Calculated properties

According to PBEsol at r2SCAN's lattice, a C substitutional on As in zinc blende GaAs (space group F$\bar{4}$3m) (charge -1, Td symmetry) has a mean distance from C to 4 Ga neighbours (for the defect's C, 64-site cell, one k-point) of 2.046 Å.